r²SCAN predicts that GaAlSe2 (space group I4/mcm) has a quadrupole coupling size (Al) of 2.25 MHz, a highest NQR line (Al) of 0.674 MHz, a field gradient Vzz (Se) of 6.34 ×10²¹ V/m² and a field gradient's asymmetry (Se) of 0.93.

r²SCAN+U predicts that CoCaNa2O4 (space group I-4) has a quadrupole coupling size (Co) of 52.4 MHz, a highest NQR line (Co) of 11.2 MHz, a field gradient Vzz (O) of 8.14 ×10²¹ V/m², a field gradient's asymmetry (O) of 0.64, a quadrupole coupling size (O) of 5.04 MHz and a highest NQR line (O) of 1.42 MHz.